First-principles data

## Ru-decorated Σ5 (310)[001] symmetric tilt GB in face-centred cubic Cu, replacing Cu, 1.24 solute atoms per nm²
DFT-r2SCAN results
shortest Ru-Cu distance: 2.62 Å
Bader charge of the Ru solute: -0.04 e
expansion normal to the boundary, relative to the clean one: 0.01 Å